## La18Ni12O41 in Cm, interstitial B
r²SCAN+U results
volume that one added B atom takes up: 27.0 Å³
change of the cell's net moment with one B atom added: 0.05 μB

## rock-salt cadmium sulfide in Fm-3m, No. 225, B_i
r2SCAN meta-GGA results
volume that one added B atom takes up: 18.2 Å³
change of the cell's net moment with one B atom added: 0.00 μB

## Ru2MgO6 in P42/mnm, No. 136, B_i
r2SCAN meta-GGA results
volume that one added B atom takes up: 4.1 Å³
change of the cell's net moment with one B atom added: 2.13 μB

## inverse spinel zinc orthostannate in Imma, No. 74, B_i
r2SCAN meta-GGA results
volume that one added B atom takes up: 23.3 Å³
change of the cell's net moment with one B atom added: 0.00 μB

## gadolinium gallium garnet in Ia-3d, No. 230, B_i
r2SCAN meta-GGA results
volume that one added B atom takes up: 22.5 Å³
change of the cell's net moment with one B atom added: 0.01 μB

## Mg4Bi2O9 in P-3c1, No. 165, B_i
r2SCAN meta-GGA results
volume that one added B atom takes up: 16.7 Å³
change of the cell's net moment with one B atom added: 1 μB

## PbZr3O in Cmcm, No. 63, B_i
r2SCAN meta-GGA results
remark: with one O atom pushed out of its site
volume that one added B atom takes up: 14.4 Å³